Calculated properties

Task: estimate the HISS result for Si on Hf's site near the interface of monoclinic HfO2(001) on amorphous SiO2 (depth 0.4 Å into m-HfO2 measured from interface 2, 7 O neighbours) (remark: one site in one model; shallow levels aren't counted; includes a wider rearrangement of the stack).
Answer: stable charge state with the Fermi level at the VBM of monoclinic HfO2 2 e and lowest-formation-energy charge state for E_F at the conduction band edge of m-HfO2 -2 e